Relaxed structures from a DFT study of C on As's site next to Si on Ga's site in GaAs (F-43m)

They can include metastable forms, forms that only their symmetry keeps from distorting, and reference structures, such as a clean host or a free molecule. Many lattices were held, and may come from another functional. Learned potentials proposed many of the starting structures, and made any amorphous part.

A supercell with the defect (31 As, 1 C, 31 Ga and 1 Si atoms), relaxed in r2SCAN:
64
Lattice="0 0 -11.3358 11.3362 0 0 0 -11.3362 0" pbc="T T T"
Ga 8.535 -8.536 -11.325
As 1.389 -10.032 -10.023
As 1.432 -4.201 -9.981
As 4.201 -1.434 -9.981
As 10.032 -1.389 -10.022
As 7.084 -9.929 -9.929
As 4.239 -7.094 -9.93
As 9.929 -7.085 -9.93
As 7.095 -4.238 -9.929
Ga 8.54 -11.32 -8.54
Ga 5.667 -8.498 -8.508
Ga 11.32 -8.54 -8.54
Ga 8.499 -5.668 -8.508
Ga 2.829 -5.646 -8.528
Ga 0.031 -2.841 -8.518
Ga 5.646 -2.829 -8.528
Ga 2.841 -0.033 -8.518
As 4.242 -9.925 -7.097
As 9.935 -9.935 -7.08
As 1.417 -7.098 -7.095
As 7.086 -7.087 -7.086
As 4.249 -4.249 -7.084
As 9.924 -4.242 -7.097
As 1.428 -1.429 -7.073
As 7.099 -1.417 -7.095
Ga 8.505 -8.504 -5.672
Ga 5.667 -5.667 -5.668
Ga 2.834 -8.527 -5.647
Ga 0.011 -5.634 -5.637
Ga 2.842 -2.842 -5.633
Ga 8.527 -2.834 -5.646
Ga 0.01 -0.01 -5.646
Ga 5.634 -0.01 -5.637
As 1.445 -9.983 -4.2
As 7.098 -9.93 -4.24
As 4.246 -7.082 -4.246
As 9.929 -7.097 -4.24
As 1.396 -4.169 -4.166
As 7.08 -4.244 -4.246
As 4.169 -1.396 -4.166
As 9.983 -1.446 -4.199
Ga 0.03 -8.528 -2.839
Ga 5.644 -8.528 -2.838
Ga 2.831 -5.643 -2.838
Ga 8.527 -5.643 -2.838
Ga 5.642 -2.829 -2.837
Ga 8.529 -0.031 -2.838
Ga 0.188 -2.585 -2.581
Ga 2.584 -0.187 -2.581
As 4.202 -9.981 -1.436
As 10.03 -10.03 -1.374
As 1.419 -7.083 -1.419
As 7.094 -7.095 -1.421
As 4.164 -4.165 -1.407
As 9.981 -4.202 -1.436
As 7.083 -1.419 -1.419
C 1.323 -1.323 -1.333
Ga 2.583 -2.584 -0.193
Si 0.224 -0.224 -0.216
Ga 2.837 -8.526 -0.03
Ga 0.002 -5.651 -0.005
Ga 5.631 -5.63 -0.016
Ga 8.526 -2.837 -0.03
Ga 5.651 -0.002 -0.004

A supercell with the defect (31 As, 1 C, 31 Ga and 1 Si atoms), relaxed in HSE06:
64
Lattice="0 0 -11.3358 11.3362 0 0 0 -11.3362 0" pbc="T T T"
Ga 8.539 -8.538 -11.326
As 1.385 -10.037 -10.028
As 1.434 -4.2 -9.981
As 4.199 -1.435 -9.982
As 10.037 -1.386 -10.028
As 7.085 -9.928 -9.93
As 4.238 -7.096 -9.93
As 9.928 -7.085 -9.93
As 7.095 -4.238 -9.93
Ga 8.543 -11.322 -8.543
Ga 5.668 -8.5 -8.507
Ga 11.322 -8.543 -8.543
Ga 8.5 -5.668 -8.507
Ga 2.83 -5.646 -8.528
Ga 0.033 -2.84 -8.518
Ga 5.646 -2.829 -8.528
Ga 2.839 -0.034 -8.518
As 4.24 -9.925 -7.098
As 9.933 -9.933 -7.082
As 1.416 -7.099 -7.096
As 7.086 -7.086 -7.086
As 4.248 -4.248 -7.083
As 9.924 -4.24 -7.098
As 1.426 -1.427 -7.072
As 7.098 -1.415 -7.096
Ga 8.504 -8.504 -5.671
Ga 5.667 -5.667 -5.668
Ga 2.833 -8.527 -5.646
Ga 0.01 -5.633 -5.636
Ga 2.841 -2.841 -5.632
Ga 8.527 -2.833 -5.646
Ga 0.007 -0.007 -5.646
Ga 5.633 -0.01 -5.636
As 1.446 -9.984 -4.198
As 7.098 -9.929 -4.239
As 4.245 -7.082 -4.246
As 9.929 -7.097 -4.239
As 1.394 -4.167 -4.164
As 7.081 -4.244 -4.246
As 4.167 -1.393 -4.164
As 9.984 -1.446 -4.199
Ga 0.032 -8.529 -2.838
Ga 5.644 -8.529 -2.837
Ga 2.831 -5.642 -2.837
Ga 8.528 -5.643 -2.837
Ga 5.642 -2.83 -2.836
Ga 8.53 -0.032 -2.837
Ga 0.19 -2.582 -2.577
Ga 2.581 -0.19 -2.576
As 4.201 -9.983 -1.436
As 10.034 -10.034 -1.373
As 1.419 -7.082 -1.419
As 7.095 -7.095 -1.421
As 4.163 -4.164 -1.406
As 9.983 -4.201 -1.436
As 7.082 -1.418 -1.419
C 1.324 -1.324 -1.333
Ga 2.581 -2.582 -0.194
Si 0.225 -0.226 -0.218
Ga 2.837 -8.527 -0.031
Ga 0.003 -5.651 -0.003
Ga 5.631 -5.631 -0.015
Ga 8.527 -2.837 -0.031
Ga 5.651 -0.003 -0.003

A supercell with the defect (31 As, 1 C, 31 Ga and 1 Si atoms), relaxed in PBEsol:
64
Lattice="0 0 -11.3358 11.3362 0 0 0 -11.3362 0" pbc="T T T"
Ga 8.535 -8.536 -11.327
As 1.392 -10.033 -10.022
As 1.436 -4.197 -9.986
As 4.196 -1.437 -9.987
As 10.033 -1.392 -10.022
As 7.083 -9.928 -9.93
As 4.238 -7.095 -9.93
As 9.928 -7.084 -9.93
As 7.095 -4.238 -9.93
Ga 8.543 -11.321 -8.543
Ga 5.668 -8.499 -8.507
Ga 11.321 -8.542 -8.543
Ga 8.499 -5.668 -8.507
Ga 2.829 -5.646 -8.529
Ga 0.035 -2.841 -8.516
Ga 5.646 -2.829 -8.529
Ga 2.841 -0.036 -8.517
As 4.24 -9.924 -7.098
As 9.935 -9.935 -7.08
As 1.414 -7.097 -7.095
As 7.086 -7.086 -7.085
As 4.248 -4.248 -7.084
As 9.923 -4.24 -7.098
As 1.429 -1.429 -7.069
As 7.097 -1.415 -7.095
Ga 8.505 -8.505 -5.672
Ga 5.667 -5.666 -5.667
Ga 2.833 -8.526 -5.647
Ga 0.009 -5.631 -5.635
Ga 2.844 -2.844 -5.629
Ga 8.526 -2.832 -5.646
Ga 0.01 -0.009 -5.644
Ga 5.632 -0.009 -5.634
As 1.451 -9.986 -4.197
As 7.099 -9.93 -4.239
As 4.244 -7.081 -4.246
As 9.929 -7.098 -4.24
As 1.392 -4.166 -4.161
As 7.08 -4.242 -4.246
As 4.165 -1.392 -4.161
As 9.987 -1.45 -4.197
Ga 0.033 -8.531 -2.837
Ga 5.643 -8.529 -2.839
Ga 2.83 -5.643 -2.837
Ga 8.529 -5.642 -2.839
Ga 5.642 -2.829 -2.836
Ga 8.532 -0.033 -2.837
Ga 0.195 -2.579 -2.575
Ga 2.579 -0.195 -2.574
As 4.199 -9.987 -1.441
As 10.03 -10.03 -1.372
As 1.418 -7.083 -1.418
As 7.092 -7.092 -1.423
As 4.16 -4.161 -1.407
As 9.987 -4.199 -1.441
As 7.083 -1.418 -1.418
C 1.326 -1.326 -1.34
Ga 2.578 -2.579 -0.202
Si 0.227 -0.227 -0.216
Ga 2.838 -8.528 -0.032
Ga 0.002 -5.65 -0.003
Ga 5.628 -5.628 -0.016
Ga 8.529 -2.838 -0.032
Ga 5.65 -0.002 -0.003

A supercell with the defect (31 As, 1 C, 31 Ga and 1 Si atoms), relaxed in RPBE:
64
Lattice="0 0 -11.3358 11.3362 0 0 0 -11.3362 0" pbc="T T T"
Ga 8.538 -8.538 -11.331
As 1.386 -10.037 -10.026
As 1.44 -4.198 -9.986
As 4.198 -1.442 -9.987
As 10.037 -1.386 -10.026
As 7.085 -9.928 -9.931
As 4.237 -7.097 -9.931
As 9.929 -7.085 -9.931
As 7.097 -4.237 -9.931
Ga 8.544 -11.324 -8.546
Ga 5.669 -8.499 -8.508
Ga 11.325 -8.544 -8.545
Ga 8.499 -5.669 -8.508
Ga 2.828 -5.647 -8.528
Ga 0.035 -2.84 -8.518
Ga 5.647 -2.828 -8.528
Ga 2.841 -0.036 -8.519
As 4.241 -9.925 -7.099
As 9.936 -9.936 -7.082
As 1.413 -7.097 -7.095
As 7.086 -7.087 -7.085
As 4.248 -4.248 -7.083
As 9.923 -4.241 -7.099
As 1.43 -1.43 -7.069
As 7.097 -1.413 -7.096
Ga 8.505 -8.506 -5.673
Ga 5.667 -5.667 -5.669
Ga 2.833 -8.525 -5.649
Ga 0.011 -5.63 -5.633
Ga 2.844 -2.844 -5.627
Ga 8.524 -2.832 -5.648
Ga 0.009 -0.009 -5.645
Ga 5.63 -0.011 -5.632
As 1.454 -9.986 -4.199
As 7.102 -9.932 -4.238
As 4.244 -7.081 -4.246
As 9.93 -7.1 -4.239
As 1.388 -4.163 -4.157
As 7.078 -4.242 -4.246
As 9.987 -1.454 -4.199
As 4.162 -1.387 -4.157
Ga 0.033 -8.532 -2.838
Ga 5.645 -8.528 -2.839
Ga 2.83 -5.642 -2.836
Ga 8.527 -5.643 -2.84
Ga 5.64 -2.829 -2.835
Ga 8.534 -0.033 -2.836
Ga 0.192 -2.576 -2.573
Ga 2.575 -0.191 -2.572
As 4.2 -9.987 -1.445
As 10.036 -10.035 -1.367
As 1.418 -7.083 -1.418
As 7.093 -7.093 -1.421
As 4.158 -4.16 -1.4
As 9.987 -4.201 -1.446
As 7.083 -1.418 -1.418
C 1.318 -1.318 -1.33
Ga 2.576 -2.577 -0.199
Si 0.223 -0.222 -0.211
Ga 2.838 -8.53 -0.033
Ga 0.002 -5.65 -0.004
Ga 5.628 -5.628 -0.016
Ga 8.531 -2.837 -0.033
Ga 5.65 -0.002 -0.003
